Computed values

Q: What does PBE+D3(BJ) give for V_Nb^{×} in NbWO4 (niobium tungsten oxide) (space group P-6m2, hexagonal) (24-atom simulation cell) (remark: doubtful)?
A: The DOS within ~0.4 eV of EF is 0.174 states/eV per atom.

Q: What does LDA give for a nanosheet of SnBiInTe4 (tin bismuth indium telluride) (space group R3m, rhombohedral) (2-layer slab) (remark: doubtful)?
A: The CBM depth below vacuum is 4.70 eV.

Q: What does HSE06@PBE give for the (11-20) surface of Li2HCl (space group R-3m) (8.3 Å film)?
A: The ionization potential (IP) is 6.02 eV.

Task: estimate the PET-MAD-S 1.6 (machine-learned potential) result for Pb2SnS2Te (space group P3m1, trigonal).
Answer: bulk modulus B0 49 GPa

Task: estimate the PBE result for Pt2GeSi (space group P21/m).
Answer: V/N 16.2 A^3/atom

Q: What does r²SCAN give for HfReSi (hafnium rhenium silicide) (space group P-62m, hexagonal)?
A: The DOS within ~0.4 eV of EF is 0.263 states/eV per atom.

Q: What does PBEsol give for bcc molybdenum(111) surface (4.5 Å slab)?
A: The average nearest-neighbor distance ⟨dNN⟩ is 2.445 Å, the separation of the film's two opposite outermost atomic planes is 3.090 Å and the shortest interatomic contact is 2.384 Å.

Task: estimate the EAM (force field) result for NiAl2 intermetallic (space group C2/m, monoclinic).
Answer: V/N 13.0 A^3/atom

Q: What does vdW-DF-cx give for B substituting for C in CaCdC2O6 (space group R-3) (1 in 8)?
A: The total spin magnetic moment of the cell is 0.999 μ_B and the max. atomic spin moment ms is 0.203 μ_B.

Q: What does SCAN give for the (100) face of TiGaSb (titanium gallium antimonide) (space group Fdd2, orthorhombic) (6.6 Å slab)?
A: The calculated electronic band gap is 0.00 eV.

Task: estimate the PBEsol result for a (10-10)-oriented film of platinum ditelluride (~14 Å thick, outermost Te replaced by Se).
Answer: workfunction 5.24 eV

Task: estimate the r²SCAN result for NaLaNi4Si2 (sodium lanthanum nickel silicide) (space group P-6m2, hexagonal).
Answer: unit cell dimension a 3.987 Å and lattice parameter c 9.990 Å

Task: estimate the PBE result for the (11-20) face of YAuGe (yttrium gold germanide) (space group P6_3mc, hexagonal) (4.5 Å slab).
Answer: workfunction 4.06 eV

Q: What does LDA give for Mn_Cr in cubic Laves phase NbCr2 (site fraction 1/16) (remark: doubtful)?
A: The DOS within ~0.4 eV of EF is 1.126 states/eV per atom.

Q: What does LDA give for TiAlN2 (space group P3m1) (remark: doubtful: it includes the strain energy of another functional's geometry)?
A: The ΔEf is -1.63 eV/atom.

Task: estimate the MACE-MPA-0+D3(BJ) (machine-learned potential) result for CaCdSn2O6 (space group R3).
Answer: bulk modulus B0 135 GPa